* V₂TaMoSi₄ in Pmm2, No. 25, Zr incorporated on the vanadium sublattice (next to 6 Si, 4 Ta and 2 V), 12.5% Zr doping: DFT (PBEsol) mean density of states in a window of roughly ±0.4 eV centred on E_F 0.619 states/eV per atom
* ordered In₀.₂Ga₀.₄Al₀.₄Sb in R3m, No. 160, (112̄0) facet, t_film = 4.4 Å: DFT (PBE) (remark: doubtful: it includes the strain energy of another functional's geometry) surface energy σ 0.4 J/m2
* PtPd3Ge2Si2 in Pm: SCAN (remark: doubtful: it includes the strain energy of another functional's geometry) ΔH_f -0.6 eV per atom
* bismuth telluride (Bi₂Te₃) in R3̄m, No. 166, sheet, 2 layers thick: PBE+D3(BJ) CBM depth below vacuum 4.4 eV [experiment: Bi2Te3 (R-3m): electron affinity 5.2 eV]